DFT results

Pb2Sn3S8 [C2/m]
functional: HSE06 hybrid DFT
computed direct gap E_g^dir: 1.81 eV
computed band-gap energy (incl. SOC): 1.17 eV
computed min. direct gap (incl. SOC): 1.76 eV